First-principles data

r2SCAN predicts that CaMnO3 (R-3) has a shear modulus μ of 66 GPa and a modulus of elasticity in tension of 174 GPa.
r2SCAN predicts that LaSF (P4/nmm) has a shear modulus μ of 47 GPa and a modulus of elasticity in tension of 122 GPa.
r2SCAN+rVV10 gives tetragonal Ta<sub>2</sub>Se (P4/nmm) a shear modulus μ of 48 GPa and a modulus of elasticity in tension of 123 GPa.
r2SCAN+rVV10 predicts that tetragonal SrPdGe<sub>3</sub> (I4mm) has a shear modulus μ of 33 GPa and a modulus of elasticity in tension of 87 GPa.